Simulation summary

[PBE] YAlN2 (space group R3m), (11-20) surface, 3.4 Å film: surface energy γ = 0.84 J m-2
[PET-MAD-S 1.6 (machine-learned potential)] HfTiSi2 (space group Pmc21), neutral Ti interstitial, 32-atom cell, from the pure elements: formation energy = 4.42 eV